When Sn6GeAs7 (space group R-3) is calculated with r2SCAN meta-GGA, the shear modulus is 45 GPa and the Young's modulus is 112 GPa.